First-principles data

HSE run on Cd2ZnSe2S (space group Cmc2_1), fluorine atom occupying a sulfur lattice site (remark: further charges may be stable) finished: (+/-) transition level above the valence band = 1.97 eV, (+/-) transition level below the conduction band = 0.06 eV
HSE run on AgCuCdSiS4 (space group I-4), Ag vacancy finished: acceptor ionization energy (0/-) = 0.15 eV, (0/-) acceptor level below the conduction band = 1.97 eV
r2SCAN with HSE06 band edges run on BaMg5As4 (space group P-3m1), potassium atom occupying a barium lattice site finished: acceptor ionization energy (0/-) = 0.01 eV, (0/-) acceptor level below the conduction band = 1.37 eV
r2SCAN with HSE06 band edges run on ZnSiAsP (space group I2_12_12_1), hydrogen interstitial finished: (+/-) transition level above the valence band = 1.09 eV, (+/-) transition level below the conduction band = 0.72 eV
HSE run on Y2WO6 (space group P2_12_12_1), native tungsten interstitial (remark: further charges may be stable; From another starting structure this defect rearranged the whole cell, so a lower form exists, its energies are upper limits, and its levels may be wrong) finished: (6+/5+) transition level above the valence band = 2.24 eV, (6+/5+) transition level below the conduction band = 2.75 eV, (5+/4+) transition level above the valence band = 2.67 eV, (5+/4+) transition level below the conduction band = 2.31 eV, (4+/2+) transition level above the valence band = 2.69 eV, (4+/2+) transition level below the conduction band = 2.30 eV
DD-RSH-CAM run on BaGa2Si2O8 (space group C2/c), Sn on Ga's site, site 8f at 0.08 0.12 0.53 finished: (+/0) donor level above the valence band = 6.23 eV, donor ionization energy (+/0) = 2.37 eV, acceptor ionization energy (0/-) = 6.50 eV, (0/-) acceptor level below the conduction band = 2.10 eV
HSE run on GeO (space group Pca2_1), oxygen-site vacancy finished: (2+/+) double donor level above the valence band = 0.04 eV, (2+/+) double donor level below the conduction band = 2.67 eV, (+/0) donor level above the valence band = 0.39 eV, donor ionization energy (+/0) = 2.32 eV, (0/2-) transition level above the valence band = 1.82 eV, (0/2-) transition level below the conduction band = 0.89 eV
HSE run on ordered CaHf0.5Zr0.5O3 (space group P2_1/c), vanadium atom occupying a hafnium lattice site finished: (+/0) donor level above the valence band = 2.14 eV, donor ionization energy (+/0) = 3.72 eV, acceptor ionization energy (0/-) = 3.05 eV, (0/-) acceptor level below the conduction band = 2.81 eV, (-/2-) double acceptor level above the valence band = 4.63 eV, (-/2-) double acceptor level below the conduction band = 1.23 eV